Calculated properties

Q: What does PBEsol give for orthorhombic FeCoNi₃ intermetallic (Cmcm)?
A: The lattice constant a is 3.519 Å, the lattice constant b is 17.31 Å, the lattice constant c is 3.464 Å, the density is 9.157 g/cm³, the mean distance to the nearest neighbour is 2.443 Å and the shortest distance between two atoms is 2.433 Å.